Calculated properties

a single Rh adatom at a close-packed step of Rh(100)
functional: transition-state theory on RPBE with PBEsol's prefactor
remark: the same calculation in r2SCAN+rVV10 missed its lab check on barriers
jump rate per path over the step edge to the lower terrace at 25 °C: 1.6e-08 s⁻¹
jump rate per path over the step edge to the lower terrace at 100 °C: 0.00019 s⁻¹
jump rate per path over the step edge to the lower terrace at 250 °C: 8.3 s⁻¹
jump rate per path over the step edge to the lower terrace at 400 °C: 3100 s⁻¹

a free-standing (010) film of 6 cation layers cut from monoclinic (P21/c) Hf0.5Zr0.5O2, Hf and Zr in alternate planes, with 2 NH3 taken up on each face per 27 Å² cell
functional: r2SCAN+rVV10
remark: not checked against measurements; sensitive to the arrangement of H
mean QTAIM charge of the cations in cation plane 1 from the surface with the higher vacuum level: 2.62 e
mean QTAIM charge of the cations in cation plane 2 from the surface with the higher vacuum level: 2.66 e
mean QTAIM charge of the cations in cation plane 3 from the surface with the higher vacuum level: 2.66 e
mean QTAIM charge of the cations in cation plane 4 from the surface with the higher vacuum level: 2.66 e
mean QTAIM charge of the cations in cation plane 5 from the surface with the higher vacuum level: 2.66 e
mean QTAIM charge of the cations in cation plane 6 from the surface with the higher vacuum level: 2.62 e

(2×2)-O_hcp/Ru(0001) at θ_O = 0.25, Cl atom (in ClHSi; bonded to Si, and to Ru of the surface) of reacted SiH3Cl (split into ClHSi (on O and Ru) and 2 × H (on Ru)), adsorbate coverage of 0.99 per nm²
functional: r2SCAN+rVV10
remark: other products may be lower
chlorine–silicon bond length: 2.18 Å
Cl–Ru bond length to the surface: 2.50 Å
vertical position with respect to the top non-H surface atom prior to adsorption: 1.3 Å

perovskite (SrTiO₃)_8 containing 4 substitutional Ca at Sr positions, model: one quasi-random cell, film orientation: (110), biaxial strain: +2%, space group: P1
functional: r2SCAN+rVV10
remark: not checked against measurements; for one orientation of the dopants
ECN of Ca: 8.1
maximum deviation of calcium from its ideal crystallographic position: 0.48 Å
mean bond distance around Ti: 1.943 Å
d_min of Ti bonds: 1.814 Å
ECN of Ti: 5.4
maximum deviation of titanium from its ideal crystallographic position: 0.22 Å

wurtzite GaN, interstitial titanium, charge +3, spin 1/2, about Cs symmetry, nucleus: Ga with 4 N at 1.91 to 2.01 Å, 2.81 Å from the atom with the most spin
functional: DD-PBE0 on HSE06 geometries
remark: the isotropic part lacks core polarization
gallium-69 contact hyperfine constant: 39.4 MHz
anisotropic part (A∥ − a_iso)/2 of the ⁶⁹Ga hyperfine interaction: 1.27 MHz

polar Pca2₁ phase of ZrO₂ with 12.5 cat.% Tm and compensating vacancies on 3.12% of O sites, at zero stress, single quasirandom Zr₂₈Tm₄O₆₂ supercell without domain walls, tensor axes: 1 long axis, 3 along P (P = 0 in fluorite)
functional: HSE06
remark: not checked against measurements; the polar phase is strongly distorted
C11: 323 GPa
C22: 391 GPa
C33: 383 GPa
C23: 128 GPa
C13: 93 GPa
C12: 122 GPa

ordered Si₀.₅Ge₀.₅ in F-43m, Si primary knock-on atom (PKA), 11.9 eV PKA bonded to 4 Ge, 144-atom supercell, 0 K, recoil along [0.27 -0.77 1], 48° from the direction to a bonded neighbor, impact parameter 1.0 Å relative to the Si atom 3.8 Å ahead, single trajectory
functional: r2SCAN molecular dynamics
distance of the primary knock-on atom (PKA) from its initial position at 3.75 fs: 0.34 Å
distance of the primary knock-on atom (PKA) from its initial position at 5.03 fs: 0.45 Å
distance of the primary knock-on atom (PKA) from its initial position at 7.67 fs: 0.67 Å
distance of the primary knock-on atom (PKA) from its initial position at 11.95 fs: 1.00 Å
distance of the primary knock-on atom (PKA) from its initial position at 16.59 fs: 1.33 Å
distance of the primary knock-on atom (PKA) from its initial position at 24.68 fs: 1.86 Å

an adatom of I on free-standing monolayer 2H-WSe2
functional: rev-vdW-DF2
remark: such values missed their lab check
trap level E_t − E_v (1+/0): -0.39 eV
trap depth E_c − E_t (1+/0): 1.99 eV
absolute (+1/0) transition level (vacuum level = 0): -5.71 eV
trap level E_t − E_v (0/1-): 0.73 eV
trap depth E_c − E_t (0/1-): 0.87 eV
absolute (0/-1) transition level (vacuum level = 0): -4.59 eV

interstitial In solute atom in hydrogen-containing amorphous silicon nitride (SiN:H, 20% H), charge state q = +2, electron chemical potential at midgap, average over the cells' most stable sites
functional: DD-PBE0 on r2SCAN geometries
remark: not checked against measurements; the glass is a bond-switching model; the guest binds to a flaw of the glass in some cells
solution energy (atomic In reference): 0.80 eV

rutile SnO2 in P42/mnm, C on O's site, charge +2, C1 symmetry, local vibrational mode: the highest of 3, mainly a stretch of O-C
functional: r2SCAN
remark: its lab check passed, but had no case like this
ν_harm: 1389 cm^-1
ω_harm (¹²C → ¹³C at the defect's C): 1354 cm^-1
harmonic wavenumber after ¹⁶O → ¹⁸O isotopic substitution of one oxygen atom 1.27 Å from the defect's carbon: 1363 cm^-1

an O vacancy with added N near the interface of amorphous Al2O3 on amorphous In3GaZn2O8, 6.7 Å into the amorphous In3GaZn2O8 from interface 2
functional: HSE06
remark: one site in one model
net magnetic moment (spin only) in charge state +4: 1 μ_B
closest-neighbor bond length of the N atom, to O, charge state +4: 1.279 Å
intrinsic atomic orbital charge, N atom, q = +4: 0.12 e
Hirshfeld spin population of the most spin-polarized atom, N, charge state +4: 0.54 μ_B

non-crystalline SiO₂, reaction Si-O + H2 → Si-H + H-O of one molecule with one Si-O bond, at the bond giving the lowest saddle point located
functional: r2SCAN+rVV10
remark: barely checked against measurements; a learned potential made the glass; probably about 0.2 eV too low, to judge by coupled cluster on molecules
reaction barrier measured from the molecule's most stable state beside the bond: 1.89 eV

clean Ge(001)-(2×1) surface, reaction PH3(g) → PH2* + H* (dissociative adsorption; PH2 goes to the Ge atom and H to the Sn atom) at the two atoms of one dimer (bare Ge and bare Sn), 2.56 nm² supercell
functional: transition-state theory on RPBE//r2SCAN+rVV10
remark: r2SCAN+rVV10 missed its lab check on barriers
log₁₀ of the rate of crossing the barrier from the gas, per free site, in s⁻¹, at p = 1 Torr and T = 300 °C: -3.9
log₁₀ of the rate of crossing the barrier from the gas, per free site, in s⁻¹, at p = 1 Torr and T = 400 °C: -3.0
log₁₀ of the rate of crossing the barrier from the gas, per free site, in s⁻¹, at p = 1 Torr and T = 500 °C: -2.3
log10 of the rate constant in s⁻¹ from the adsorbed state at 300 °C: 3.4
log10 of the rate constant in s⁻¹ from the adsorbed state at 400 °C: 4.8
log10 of the rate constant in s⁻¹ from the adsorbed state at 500 °C: 5.7

4H-SiC(0001) with a monolayer of OH (one on each top Si site), surface Si atom (bonded to O and 2 C, and to F of the adsorbate; 1.4 Å below the adsorbate-free surface's top heavy atom) beside reacted F2 (split into F (on Si) and HF (with H from the slab, with no bond to the surface)), adsorbate coverage of 1.02 per nm²
functional: r2SCAN ΔSCF on r2SCAN+rVV10 geometries
remark: an idealized termination; other products may be lower
BE(Si 2p3/2) relative to E_vac of the surface prior to adsorption (single-line experimental calibration): 106.30 eV
silicon 2p3/2 core-electron binding energy shift (ΔCEBE) from the same level in the substrate: 0.97 eV
initial-state Si 2p3/2 chemical shift referenced to the substrate signal: 0.32 eV
Si 2p3/2 core-level shift from the substrate line (final-state part only): 0.65 eV

gas-phase reaction AlH(OSiH₃)⁻ → Al(OSiH₃) + H⁻
functional: ωB97M-V//ωB97X-D3(BJ)
remark: not checked against measurements
ΔE of dissociation at 0 K: 1.92 eV

m-HfO₂ (001) slab in vacuum (P21/c, 5 cation layers), bare surfaces
functional: PBEsol on r2SCAN+rVV10 geometries
remark: not checked against measurements
specific surface energy (mean of both faces): 1.69 J m⁻²
ΔE vs. bulk monoclinic (P21/c): 557.6 meV per cation
size of the vacuum-level shift from one face to the other: 0.01 eV

perovskite-structured SrHfO₃, P21/c phase, (111) film, biaxial strain of -2%, a ≤ b ≤ c in pseudocubic notation
functional: PBEsol
remark: not checked against measurements
lattice parameter a: 4.030 Å
lattice parameter b: 4.046 Å
lattice constant c: 4.046 Å
unit-cell volume per formula unit (V/Z): 65.91 Å3
avg. ∠M–X–M (X = anion linking MX₆ octahedra): 155.4 deg
max. cell-angle deviation from 90°: 1.6 deg

a-ZrO₂ on a-Al₂O₃, Al atom (bonded to 4 O at 1.78 to 1.92 Å; 2.1 Å from the defect's centre; 0.1 Å into the amorphous Al2O3 from the interface) at an O vacancy (charge +2; 0.6 Å into the amorphous ZrO2 from the interface) in a stack
functional: HSE06 ΔSCF
remark: atoms' shifts narrowly missed their lab check; one small model of the interface; includes a wider rearrangement of the stack; the frozen core made Al's shifts 12% off in test molecules
Al 2p binding energy shift relative to the average inside the defect-free amorphous Al₂O₃: 1.41 eV

Si2N2O in Cmc21, vacancy of N, net spin 0 μB at charge +3 and 1 μB at charge +2
functional: HSE06
remark: the same atoms are lower as another defect; one charge is never the lowest (negative U); such energies were too low in their lab check
E_em for electron capture at q = +3 (vertical, if radiative): 2.84 eV
vertical absorption energy for exciting a valence band electron to the defect at charge +3: 3.76 eV

gas-phase dissociation Ti(OEt) → Ti + OEt
functional: B2GP-PLYP-D3(BJ)//ωB97X-D3(BJ)
remark: not checked against measurements; a ground state's spin is unsure; a structure keeps a stray imaginary mode
bond strength (BDE, 0 K): 3.83 eV

tin-doped HfO₂ in the polar Pca2_1 phase, Sn on 25% of cation sites, zero pressure, one Hf₂₄Sn₈O₆₄ SQS
functional: LDA
remark: not checked against measurements
⟨ε_∞⟩: 5.15

otherwise H-covered Si(001)-2×1 with rebonded SB steps, reaction PH2* + H* → PH* + H2(g) (elimination from an adsorbed fragment; the group's H leaves with the other site's H) at two neighbouring rebonded atoms at a step's foot (Si-PH2 and Si-H), 4.73 nm² cell
functional: HSE06-D3(BJ)//r2SCAN+rVV10
remark: not checked against measurements; the path's product lies well above the lowest; the saddle may be that of another motion
reverse reaction barrier relative to the adsorbed product state: 0.05 eV

m-ZrO₂, interstitial lithium, lowest-energy state along the hop path
functional: r2SCAN
remark: a rival form or path lies close; not checked against measurements
relaxation volume (charge state +1, electron reservoir at the VBM): 2.3 Å3
ΔV_rel (q = +1, E_F = E_C): 2.5 Å3

gaseous GaMe(PH3)⁻, doublet, anion of: methyl(phosphine)gallium
functional: ωB97X-D3(BJ)
remark: a structure keeps a stray imaginary mode; more diffuse functions might bind the anion more; the ion is at best metastable
q_Hirshfeld(Ga): -0.47 e
Hirshfeld charge of the methyl ligand: -0.41 e
Hirshfeld charge of the phosphine ligand: -0.13 e
Hirshfeld spin density on Ga: 0.64
Hirshfeld spin population on the methyl ligand: 0.07
spin population on the PH3 fragment from Hirshfeld analysis: 0.30